{"formula": "Be2Zn2Te3S", "sg": "Cm", "xc": "DFT-HSE06", "remark": "doubtful: it includes the strain energy of another functional's geometry", "mixing enthalpy with respect to R3m BeZnTe2 and R3m BeZnS2 [meV atom⁻¹]": 88.95}
{"formula": "Mg3WO6 (0 0 1) surface", "sg": "P21/c, No. 14", "case": "11.3 Å slab", "xc": "DFT-HSE06", "computed minimum direct band gap [eV]": 4.635}
{"formula": "cubic perovskite BaMoO3", "sg": "Pm-3m", "xc": "PBEsol+DMFT", "highest long-lived on-site d-electron moment in the paramagnetic (PM) phase [μ_B]": 0.493, "maximum short-time (τ = 0) d-shell moment [μ_B]": 1.790}
{"formula": "Cs2Te3 (1 0 0) surface", "sg": "Immm, No. 71", "case": "6.6 Å slab", "xc": "DFT (LDA)", "computed band gap [eV]": 0.00}
{"formula": "ZrNb2MoS8", "sg": "P3m1, No. 156", "case": "neutral Mo-on-S antisite defect (site 4 of 8), 36-atom cell, μi = μi(pure element)", "xc": "DFT-r2SCAN", "remark": "doubtful: it includes the strain energy of another functional's geometry", "E_form [eV]": 3.55}
{"formula": "Hf2N2O", "sg": "C2/m", "xc": "DFT-r2SCAN", "ΔEf [eV per atom]": -2.51}
{"formula": "Cu3Pd3In2SnSb", "sg": "Pm, No. 6", "xc": "DFT-PBEsol", "average DOS within approximately ±0.4 eV of the Fermi level [states/eV per atom]": 0.306, "mixing enthalpy with respect to Pmm2 Cu6In2SnSb and Pmm2 Pd6In2SnSb [meV atom⁻¹]": -52.48}
{"formula": "Y2Pd4Sn", "sg": "R-3m, No. 166", "xc": "DFT-PBEsol", "stiffness matrix element C33 [GPa]": 109.4, "stiffness matrix element C44 [GPa]": 32.27, "isotropic Poisson ratio (VRH)": 0.374, "aggregate compressional wave velocity VP [km s⁻¹]": 4.114, "vt (polycrystal) [km s⁻¹]": 1.847, "elastic Debye temperature θD [K]": 230.7}